Simulation summary

Compound  Space group  Theory  Remark  Result
tetragonal TaPt2Ni  I4/mmm, #139  EAM (force field)  doubtful: it relaxed to a cell whose proportions differ from the given one's by over 8%  Hill shear modulus 49.92 GPa; Hill Young's modulus EH 138.9 GPa; relative energy vs. the Pmmn polymorph 9.22 meV per atom; ν (Hill average) 0.391; isotropic aggregate VP 3.931 km/s; vt (polycrystal) 1.661 km/s
MgLaNi2Bi2  P-3m1  PET-OMat-S (machine-learned potential)  -  Hill shear modulus 25.35 GPa; Hill Young's modulus EH 68.06 GPa; elastic stiffness constant C11 123.9 GPa; elastic stiffness constant C12 60.79 GPa; elastic stiffness constant C13 47.38 GPa; elastic stiffness constant C33 97.11 GPa
rhombohedral Pt2Cu2Al  R-3m, #166  PET-OMat-S (machine-learned potential)  -  Hill shear modulus 64.10 GPa; Hill Young's modulus EH 170.8 GPa; elastic stiffness constant C11 277.3 GPa; elastic stiffness constant C12 126.6 GPa; elastic stiffness constant C13 108.3 GPa; elastic stiffness constant C33 282.7 GPa
monoclinic Ba4Cu2S5O  C2/m, #12  SevenNet-0 (machine-learned potential)  -  Hill shear modulus 20.27 GPa; Hill Young's modulus EH 52.20 GPa; ν (Hill average) 0.288; isotropic aggregate VP 3.867 km/s; vt (polycrystal) 2.111 km/s; Debye temperature (elastic) 236.8 K
tetragonal ZrPt2Sn  P42/mmc, #131  SevenNet-0 (machine-learned potential)  doubtful: it relaxed to a cell whose proportions differ from the given one's by over 8%  Hill shear modulus 17.52 GPa; Hill Young's modulus EH 50.34 GPa; elastic stiffness constant C11 182.9 GPa; elastic stiffness constant C12 166.6 GPa; elastic stiffness constant C13 124.7 GPa; elastic stiffness constant C33 120.0 GPa
tetragonal Ti4AuZn3  P4/mmm, #123  SevenNet-l3i5 (machine-learned potential)  -  Hill shear modulus 35.57 GPa; Hill Young's modulus EH 97.41 GPa; elastic stiffness constant C11 146.3 GPa; elastic stiffness constant C12 100.2 GPa; elastic stiffness constant C13 120.0 GPa; elastic stiffness constant C33 154.4 GPa
Ti4CrS4  I4/m  MACE-MPA-0 (machine-learned potential)  -  Hill shear modulus 47.88 GPa; Hill Young's modulus EH 125.2 GPa; elastic stiffness constant C11 154.1 GPa; elastic stiffness constant C12 89.12 GPa; elastic stiffness constant C13 79.02 GPa; elastic stiffness constant C33 176.0 GPa
tetragonal NbW8  I4/mmm, #139  MACE-MPA-0 (machine-learned potential)  -  Hill shear modulus 144.0 GPa; Hill Young's modulus EH 380.0 GPa; elastic stiffness constant C11 577.5 GPa; elastic stiffness constant C12 238.6 GPa; elastic stiffness constant C13 237.6 GPa; elastic stiffness constant C33 576.1 GPa